According to GGA-PBE, a Te atom occupying a Sb lattice site (next to 4 In) in AlIn₄N₂Sb₃ in Cm (1 out of 9) has a N(E) within ~0.4 eV of EF of 0.249 states/eV per atom.